Formula, Space group, Case, Functional, Remark, Result
monoclinic Ir2Ni8Zn intermetallic, C2/m, -, DFT-PBEsol, -, density of states within about 0.4 eV of the Fermi level 1.524 states/eV per atom
vanadium selenide VSe5, -, "Mo replacing vanadium in a sheet, 1 in 6", r2SCAN+D3(BJ), doubtful, work function 4.5 eV
trigonal potassium sodium rhodium hydride K2NaRhH6, P-3m1, -, DD-RSH-CAM, -, calculated widest gap near the Fermi level 6.301 eV; calculated gap between filled and empty levels 6.301 eV
Sr4CrMoO8, Cmmm, -, DFT-PBEsol, -, calculated band gap 0.0 eV